| compound | case | method | remark | result |
|---|---|---|---|---|
| α-cristobalite SiO₂(101) slab terminated by 2.4 Me3SiO and 2.4 OH groups per nm² of surface | surface C atom (bonded to 3 H and Si; 0.8 Å below the surface's top heavy atom; one of 6 alike) | r2SCAN on r2SCAN+rVV10 geometries | one of several forms of this termination | ground-state Bader charge of C -0.74 e; q_Bader(C) with the core hole (hole charge included) -1.38 e; difference between the highest and lowest initial-state C 1s shifts of like atoms 0.21 eV |
| H-terminated Si(100)-(2×1) (one H per dimer atom) | C atom (in C2H6In; bonded to 3 H and In; one of 2 alike) of the adsorbed product of the step Si-H* + InMe3 → Si-InMe2* + CH4, coverage = 0.85/nm2 | r2SCAN on r2SCAN+rVV10 geometries | the product may have lower forms | ground-state Bader charge of C -0.27 e; q_Bader(C) with the core hole (hole charge included) -1.21 e; adsorbate Bader electron gain in the core-hole state (overstates charge transfer) 0.34 |
| bare CoSi2(111), ending in a Si-Co-Si trilayer | C atom (bonded to 3 H and C) of intact adsorbed EtSH, coverage 0.91 per nm² | r2SCAN on r2SCAN+rVV10 geometries | - | ground-state Bader charge of C -0.05 e |
| Ir(111), with a quarter layer of O in fcc hollows (2×2) | C atom (in C2H3O; bonded to O and C, and to O of the surface) of reacted acetic acid (split into C2H3O (on Ir and O) and OH (on Ir)), coverage 0.98 per nm² | r2SCAN on r2SCAN+rVV10 geometries | other products may be lower | ground-state Bader charge of C 1.60 e; q_Bader(C) with the core hole (hole charge included) 0.41 e; adsorbate Bader electron gain in the core-hole state (overstates charge transfer) 1.31 |
| Ru(0001) surface with a monolayer of hydrogen adsorbed at fcc hollow sites | C atom (in C3H7O; bonded to 3 H and C; one of 2 alike) of reacted acetone (turned into C3H7O (with H from the slab, on Ru)), coverage = 0.99/nm2 | r2SCAN on r2SCAN+rVV10 geometries | other products may be lower | ground-state Bader charge of C -0.04 e |
| adsorbate-free W (110) facet | C atom (in C4H10AlO; bonded to H, O and 2 C) of reacted AlMe2(OiPr) (split into C4H10AlO (on W) and CH3 (on W)), coverage = 0.88/nm2 | r2SCAN on r2SCAN+rVV10 geometries | other products may be lower | ground-state Bader charge of C 0.50 e; q_Bader(C) with the core hole (hole charge included) -0.59 e; adsorbate Bader electron gain in the core-hole state (overstates charge transfer) 0.55 |
| clean m-HfO₂(1̄11) | C atom (in C2H6N; bonded to 3 H and N; C-N 1.46 Å) of reacted SiMe2(NMe2)2 (split into C4H12NSi (on Hf and O) and C2H6N (on Hf)), coverage = 0.76/nm2 | r2SCAN on r2SCAN+rVV10 geometries | other products may be lower | ground-state Bader charge of C 0.33 e; q_Bader(C) with the core hole (hole charge included) -0.76 e; adsorbate Bader electron gain in the core-hole state (overstates charge transfer) 0.19 |
| bare α-Al2O3(0001) | C atom (bonded to 3 H and N; one of 4 alike) of intact adsorbed W(NtBu)2(NMe2)2, coverage 0.73 per nm² | r2SCAN on r2SCAN+rVV10 geometries | - | ground-state Bader charge of C 0.27 e; q_Bader(C) with the core hole (hole charge included) -0.81 e; adsorbate Bader electron gain in the core-hole state (overstates charge transfer) 0.13; difference between the highest and lowest initial-state C 1s shifts of like atoms 0.41 eV |
| bare AlN(101̄0) surface | C atom (bonded to 2 C and N) of intact adsorbed aniline, coverage = 1.08/nm2 | r2SCAN on r2SCAN+rVV10 geometries | - | ground-state Bader charge of C 0.22 e |
| adsorbate-free Rh (111) facet | C atom (bonded to 3 H and N; one of 8 alike) of intact adsorbed Zr(NMe2)4, coverage = 1.01/nm2 | r2SCAN on r2SCAN+rVV10 geometries | - | ground-state Bader charge of C 0.28 e; q_Bader(C) with the core hole (hole charge included) -0.80 e; adsorbate Bader electron gain in the core-hole state (overstates charge transfer) 0.58; difference between the highest and lowest initial-state C 1s shifts of like atoms 0.38 eV |
| clean NiSi(010) surface (indexed in Pnma with b as the shortest axis) | C atom (bonded to 3 H and C; one of 2 alike) of intact adsorbed HNEt2, coverage = 0.89/nm2 | r2SCAN on r2SCAN+rVV10 geometries | the thin slab distorts; the surface is metastable, as it has a lower form | ground-state Bader charge of C 0.07 e; difference between the highest and lowest initial-state C 1s shifts of like atoms 0.07 eV |
| 4H-SiC | P-C pair (P_C–Cᵢ), 4H polytype, charge +1, on the C site with 4 Si at 1.89 Å, atom: C with 1 C at 1.48 Å, 2 Si at 1.80 to 1.89 Å and 1 P at 1.87 Å, part of the defect | DFT (r2SCAN) | - | ground-state Bader charge of C -1.57 e |